First-principles data

Compound  Symmetry  Functional  Remark  E_f [eV atom⁻¹]
Y3Au2Ag3  P-62m  r2SCAN meta-GGA  -  -0.6
Sc2FeZn4Ge2  I4/mmm  GAM  -  0.0
L12 Ni3Fe  Pm-3m  DFT-LDA  -  -0.1
Y2PdMn3Ga4  P-4m2  r2SCAN meta-GGA  -  -0.5
UTi2  Fd-3m  optPBE-vdW  doubtful: it includes the strain energy of another functional's geometry  0.3
Mo4V  I4/m  PET-OMat-S (machine-learned potential)  -  -0.1
Mg4ZnCdS6  C2  DFT-LDA  doubtful: it includes the strain energy of another functional's geometry  -1.2
ScZrBi  I4/mmm  MACE-MPA-0 (machine-learned potential)  -  -0.5
MnFeCo2Ni4  Pmm2  DFT (PBEsol)  -  0.0
RuAgCu2  P2/m  DFT-LDA  -  0.4
BeCd3Te3S  R3m  PET-OMAD-S (machine-learned potential)  -  -0.4
La3Li3Sb4  I-43d  PET-OMat-S (machine-learned potential)  -  -0.9
Ca2UP2O10  C2/m  DFT (PBEsol)  -  -2.8
Zr4N  Pm-3m  HSE06 hybrid DFT  -  -0.8
PtCuGaIn  F-43m  MACE-MPA-0 (machine-learned potential)  -  -0.2
WMo2Ni  P4/mmm  DFT-LDA  doubtful: it includes the strain energy of another functional's geometry  0.1